1. AcZn2 [Imma]: anisotropic Eliashberg theory in r²SCAN anisotropic Migdal–Eliashberg critical temperature Tc calculated with r²SCAN 6.4 K
2. Pd6BH3 [P31m]: anisotropic Eliashberg theory in r²SCAN anisotropic Migdal–Eliashberg critical temperature Tc calculated with r²SCAN 0.1 K
3. Na3C4S [Immm]: anisotropic Eliashberg theory in r²SCAN anisotropic Migdal–Eliashberg critical temperature Tc calculated with r²SCAN 8.9 K
4. HfTa2Nb5 [P4/mmm]: anisotropic Eliashberg theory in r²SCAN anisotropic Migdal–Eliashberg critical temperature Tc calculated with r²SCAN 19.2 K
5. LiPd3H4 [Pbam]: anisotropic Eliashberg theory in r²SCAN anisotropic Migdal–Eliashberg critical temperature Tc calculated with r²SCAN 0.8 K
6. Be4Si2C5 [P-3m1]: anisotropic Eliashberg theory in r²SCAN anisotropic Migdal–Eliashberg critical temperature Tc calculated with r²SCAN 9.9 K
7. Nb2Ge [Pnma]: anisotropic Eliashberg theory in r²SCAN anisotropic Migdal–Eliashberg critical temperature Tc calculated with r²SCAN 0.0 K; vs experiment: Nb2Ge (phase not stated): superconducting temperature = 1.9 K
8. TaPdPt2 [Pmmn]: anisotropic Eliashberg theory in r²SCAN anisotropic Migdal–Eliashberg critical temperature Tc calculated with r²SCAN 0.0 K
9. Ti2VWC4 [P2/m]: anisotropic Eliashberg theory in r²SCAN anisotropic Migdal–Eliashberg critical temperature Tc calculated with r²SCAN 8.5 K
10. SrAlSn [P63mc]: anisotropic Eliashberg theory in r²SCAN anisotropic Migdal–Eliashberg critical temperature Tc calculated with r²SCAN 2.8 K
11. Na2Mg2N [R-3m]: anisotropic Eliashberg theory in r²SCAN anisotropic Migdal–Eliashberg critical temperature Tc calculated with r²SCAN 0.0 K
12. ScZrN2 [P-3m1]: anisotropic Eliashberg theory in r²SCAN anisotropic Migdal–Eliashberg critical temperature Tc calculated with r²SCAN 7.9 K